o-HfO2 (Pca21, #29), (Si(Hf)–Sc(Hf)) defect complex, charge 0, spin 1/2, about C1 symmetry, nucleus: Hf with 7 O at 2.01 to 2.65 Å, 2.65 Å from the atom with the most spin, mean of 2 alike / DD-PBE0 on HSE06 geometries (remark: a lower, rearranged state exists; the electron may be partly the host's own; the isotropic part lacks core polarization) / isotropic component of the ¹⁷⁷Hf hyperfine tensor: -5.88 MHz / ¹⁷⁷Hf dipolar HFC A_dip (A∥ = A_iso + 2A_dip): 0.17 MHz